## polar o-HfO2 with 6.25% of the cations replaced by Na and 4.69% of the O sites left vacant as compensation, 0 GPa, Hf30Na2O61 quasirandom supercell, single configuration
LDA results
remark: not checked against measurements; the polar phase is strongly distorted
Hill bulk modulus: 196 GPa
Hill shear modulus: 88 GPa

## H-modified Cu(111) (4.6 H nm⁻² added to the bare surface), recoil ejection of Cu from the surface, one trajectory following a 5.359 eV push of Cu directly away from the surface along its normal, 9 Cu-Cu and 2 Cu-H bonds holding it, 0.91 Å beneath the uppermost atom, 0.66 nm² cell at 0 K
r2SCAN molecular dynamics results
rise of the Cu (at 13.99 fs): 0.56 Å
rise of the Cu (at 27.19 fs): 1.07 Å
rise of the Cu (at 40.39 fs): 1.54 Å
rise of the Cu (at 55.79 fs): 2.04 Å
rise of the Cu (at 73.39 fs): 2.52 Å
rise of the Cu (at 97.59 fs): 3.02 Å

## Sn substituting for Ni at the coincidence interface of NiAl(110) with O-terminated α-quartz SiO2(0001), one solute atom per 1.74 nm², matched at 15:8 surface cells, rotated by 30°, SiO2 strained by 2.9% and 0.8%
RPBE results
remark: the same calculation in r2SCAN missed its lab check; an idealized interface, with no sites tried inside the SiO2; the partner has distorted; the conductor would break within itself first; the fracture surfaces are metastable; the bare oxygen-rich face may have a lower form
Rice-Wang change in the work of separation per solute atom (negative if embrittling) (solute on the NiAl fracture surface): -0.59 eV

## Ge atom inserted into amorphous In2O3, total cell charge +4, mean over cells of the lowest-energy site
r²SCAN results
remark: this method missed its lab check; a learned potential made the glass
distance from Ge to its nearest atom: 1.75 Å

## adsorbed AlH3I → adsorbed AlH2I + adsorbed H on η2-CuAl(001) with Al/Cu termination, lattice axes labelled so that b < c < a
rev-vdW-DF2 results
remark: this method puts whole depositions too far uphill
reaction energy (each species adsorbed separately): 0.24 eV

## zinc-blende ZnSe in F-43m, Sr on Zn's site, with the pure elements as reservoirs
r2SCAN with HSE06 band edges results
remark: not converged with the cell's size; not checked against measurements
formation energy with Fermi level in mid gap: -0.99 eV
most stable charge with Fermi level in mid gap: 0.00 e

## bare amorphous HfO2, etch step *HfBr3 + HBr(g) → *HfBr3-Br + H (on 1 O), where Br is shared with Hf and Hf (HBr splitting its H-Br bond; once the site has reacted with 3 HBr), 1.19 nm² cell
r2SCAN+rVV10 results
remark: not checked against measurements; one patch of a glass that a learned potential made
adsorption energy before reaction (negative if bound): -0.32 eV

## solid Mn(C11H12N)(CO)3, molecular crystal, space group P-1, 2 formula units per primitive cell
rev-vdW-DF2 results
remark: this method missed its lab check on differences between like compounds
change in zero-point energy on sublimation: -3.8 kJ/mol

## (111) rs-MgO/rs-ZnO SL, period of 2 + 2 cation planes, relaxed to zero stress, R-3m, pseudocubic frame with a ≤ b ≤ c, mechanically clamped single-domain response at 0 K
LDA results
remark: not checked against measurements; r2SCAN+rVV10 misses the rise in permittivity seen in real (Be,Mg)O films
permittivity between fields of ±1 MV/cm (normal to the layers): 13.6
polarization induced by 1 MV/cm (normal to the layers): 1.12 μC/cm²
energy density stored at 1 MV/cm (normal to the layers): 0.56 J/cm³

## subsurface interstitial N under the Al-terminated γ-TiAl(110) surface, indices of the four-atom cell, 1.5 N atoms/nm², most stable site up to 2.15 Å deep
rev-vdW-DF2 results
largest displacement of a host atom: 0.12 Å
strain energy of the host lattice: 0.10 eV

## TS3 for water cleavage of the Si–N bond in SiF3–N(SiH3)2, a silicon nitride cluster model, in aqueous solution, no further explicit waters, etchant at 1 mol/L, associative path; at this point: Si-N breaks
ωB97M-V/SMD//B3LYP-D4 results
Si-N Wiberg bond order (bond to the leaving group): 0.13
intrinsic atomic orbital charge on the central Si: 2.09 e
intrinsic atomic orbital charge on the leaving N: -1.16 e

## N_O near the a-Al2O3/a-In3GaZn2O8 interface, at a depth of 0.1 Å in amorphous In3GaZn2O8 from interface 1
HISS results
remark: one site in one model; a metastable level in HSE06; the glass itself may hold the carrier; the same calculation in HSE06 missed its lab check
transition level above valence band of amorphous In3GaZn2O8 (0/-1): 2.32 eV

## Ti2N in P42/mnm, S migration by the interstitial mechanism, at rest S takes a site of N and pushes that atom out
r2SCAN+rVV10 on rescaled r2SCAN geometries results
remark: not checked against measurements; the lowest interstitial has a host atom off its site, which may take a high barrier to reach; in the undisturbed crystal it would dissolve less, bind to vacancies more strongly and perhaps move faster; reaching this path from the most stable site may cost more
migration barrier for diffusion in three dimensions (without zero-point energy): 2.86 eV
migration barrier for diffusion in three dimensions (with zero-point energy from r2SCAN): 2.85 eV

## bare RuAl(110), ordered monolayer of the carboxylic acid C7H6O2 (R-COOH → RCOO* + ½ H2, R = phenyl), 3.19 molecules per nm², 2 per cell
r2SCAN+rVV10 on rev-vdW-DF2 geometries results
remark: not checked against measurements; r2SCAN+rVV10's magnetism here may be an artefact
work function of the uncoated surface: 4.82 eV

## zb-Al0.67Sc0.33N supercell whose cation sublattice is 4.17% zinc and whose anion sublattice is 4.17% oxygen, 0 GPa, Al30Sc16Zn2N46O2 quasirandom supercell, single configuration
GGA-PBEsol results
remark: not checked against measurements
lattice constant a: 4.538 Å

## OH-functionalized amorphous Ta2O5 (4.7 groups/nm²), reaction O-H* + O-Hf(C5H5)(NMe2)2* → (O)2Hf(C5H5)(NMe2)* + HNMe2 (later ligand exchange; following O-H* + HfCp(NMe2)3 → O-Hf(C5H5)(NMe2)2* + HNMe2; the grafted Hf is bonded to one O of the surface), 1.27 nm² surface cell
HSE06-D3(BJ)//r2SCAN+rVV10 results
remark: one patch of a glass that a learned potential made; the starting surface has a lower form
calculated gap of the thin slab with its surface states (before the step): 3.66 eV
highest occupied level of the slab (before the step, relative to vacuum): -5.97 eV
lowest unoccupied level of the slab (before the step, relative to vacuum): -2.32 eV
calculated gap of the thin slab with its surface states (at the transition state): 3.95 eV
calculated gap of the thin slab with its surface states (after the step, with any gaseous product gone): 3.89 eV
highest occupied level of the slab (after the step, with any gaseous product gone, relative to vacuum): -6.12 eV

## reaction RhCp(CO)2* → Rh(CO)2* + (Cp)* on Rh(211) precovered with 1.7 (Cp) per nm², 1.78 nm² surface supercell
r2SCAN+rVV10//rev-vdW-DF2 results
remark: the same calculation in rev-vdW-DF2 missed its lab check on clean surfaces' barriers; the layer rearranges into a higher form than its reference, and a lower one may exist; the search may have missed a lower arrangement of the layer; the slab's lower magnetic state isn't used; the clean surface's value is doubtful
energy of the transition state less that on the clean surface, both relative to the gas: 0.71 eV

## gaseous Ta(O)Me, name: methyloxotantalum
binary-encounter-Bethe (BEB) theory on G0W0 levels//ωB97X-D3(BJ) results
remark: not checked against measurements; spin-contaminated
electron-impact ionization rate coefficient (Maxwellian electrons, kT = 2 eV): 8.7e-16 m³/s
electron-impact ionization rate coefficient (Maxwellian electrons, kT = 3 eV): 4.6e-15 m³/s
electron-impact ionization rate coefficient (Maxwellian electrons, kT = 5 eV): 2.2e-14 m³/s
electron-impact ionization rate coefficient (Maxwellian electrons, kT = 10 eV): 9e-14 m³/s

## lone H ad-atom directly on InP(110), with no layer in between
HSE06//r2SCAN+rVV10 results
remark: the same calculation in r2SCAN+rVV10 missed its lab check on barriers
hopping diffusion barrier in the easiest direction: 1.353 eV
hopping diffusion barrier in the second easiest direction: 1.608 eV

## Co in P6_3/mmc, kink in the densely packed steps, which alternate between type A and type B, on the (0001) facet, unreconstructed kinked (-1 3 -2 18) surface with 7.7 Å terraces and a kink every 6.1 Å, A/B step average, mean over Co sites with CN = 10 (r_cut = 2.92 Å)
GGA-PBEsol results
outward displacement from the bulk site (normal to the vicinal surface): 0.04 Å
mean change in its bond lengths from the bulk: -0.2 %
centre of its occupied d states (relative to the Fermi level): -2.09 eV
atomic magnetic moment: 1.65 μB

## heavily manganese-doped 3C-SiC (F-43m, doping concentration 1.5×10²¹ cm⁻³, 3.12% C-site substitution), periodic array of neutral dopants, undoped r2SCAN lattice, site symmetry m, no SOC
r²SCAN results
remark: not checked against measurements; another form is close in energy, and other methods may prefer it
shift of the conduction band edge on doping (aligned at the host's cores): 0.250 eV
spectral weight kept by the conduction band edge: 67 %
share of the conduction band edge on Mn: 25 %
spin splitting of the conduction band edge (minority minus majority): -0.017 eV

## polar o-HfO2 with 12.5% of the cations replaced by Ho and 3.12% of the O sites left vacant as compensation, no applied stress, random alloy modelled by one Hf28Ho4O62 SQS, single-domain, axis convention: 1 the longest axis, 3 parallel to P on the fluorite-referenced branch
GGA-PBEsol results
remark: not checked against measurements
elastic constant C44: 74 GPa
elastic constant C55: 55 GPa
elastic constant C66: 100 GPa

## 4H-SiC in P63mc, C on Si's site next to F on C's site, on the hexagonal site of Si and the quasi-cubic site of C, net spin 0 μB at charge +3 and 1 μB at charge +2, in a metastable form at charge +3
DD-r2SCAN + one-dimensional multiphonon theory with HSE06 coupling results
remark: the repulsion is overstated; such values missed their lab check badly, and real capture can be far faster
direct multiphonon capture cross-section at 300 K (hole capture at charge +2): 5.8e-22 cm²

## sinoite (Si2N2O), N antisite on the O site neighboring a N antisite on the O site (NO–NO), lowest-energy configuration for each charge state
DD-r2SCAN results
remark: not checked against measurements
transition level above valence band (+1/0): 2.64 eV
pressure coefficient of the transition level's height above the valence band (+1/0): 8 meV/GPa
pressure coefficient of the transition level's depth below the conduction band (+1/0): 55 meV/GPa